crystal; space group; system; method; result
PdAu4Ag3; -; (100) film, about 10 Å thick ({110} on the underlying tetragonal axes); GGA-PBEsol; mean density of states in a window of roughly ±0.2 eV centred on EF 0.276 states/eV per atom
Zr4NiCu; I422; (100) surface, 6.5 Å film; GGA-PBEsol; mean density of states in a window of roughly ±0.2 eV centred on EF 1.073 states/eV per atom
Mg2Ni3P; P63/mmc; (10-10) facet, 12.7 Å film; GGA-PBEsol; calculated bandgap energy 0.00 eV
CuAg3Si2S2Se4; P1; -; PET-OMAD-S (machine-learned potential); "transverse acoustic velocity vT in polycrystalline form 1.672 km s⁻¹; Debye temperature ΘD from the average sound velocity 201.8 K"
HfNbSn; I4/mmm; (100) facet, 8.0 Å film; GGA-PBEsol; surface energy 2.12 J m⁻²
ZnCdHg2Te4; P-42m; -; MACE-MPA-0 (machine-learned potential); "Hill shear modulus 14.49 GPa; VRH Young's modulus 38.40 GPa; max. Γ phonon freq. (computed cell) 145.6 cm^-1; mixing energy relative to ZnHg3Te4 and ZnCd3Te4 in the P-43m structure 0.655 meV/atom; VRH Poisson's ratio 0.325; aggregate compressional wave velocity VP 2.943 km s⁻¹"
Cd2Sn2PAs3; C2; -; BEEF-vdW; "Hill shear modulus 22.43 GPa; VRH Young's modulus 57.95 GPa; VRH Poisson's ratio 0.292; aggregate compressional wave velocity VP 3.868 km s⁻¹; transverse acoustic velocity vT in polycrystalline form 2.097 km s⁻¹; Debye temperature ΘD from the average sound velocity 226.2 K"
zinc-blende ZnSe; F-43m; Zr(Zn) defect, 1 in 16; GGA-PBEsol; "total spin magnetic moment of the cell 1.926 Bohr magnetons; largest single-site spin moment (m_max) 0.956 Bohr magnetons"
brannerite (UTi2O6); -; (110) facet, 6.8 Å film; PBEsol+SOC; surface energy 0.81 J m⁻²
PtB; Fmmm; -; LDA; mean density of states in a window of roughly ±0.4 eV centred on EF 0.104 states/eV per atom
AuInBi; C2/m; -; GGA-PBEsol; "mean density of states in a window of roughly ±0.4 eV centred on EF 0.373 states/eV per atom; Hill shear modulus 14.70 GPa; VRH Young's modulus 40.86 GPa; VRH Poisson's ratio 0.390; aggregate compressional wave velocity VP 2.696 km s⁻¹; transverse acoustic velocity vT in polycrystalline form 1.145 km s⁻¹"
Ga3S4; C2/m; -; LDA; calculated bandgap energy 0.00 eV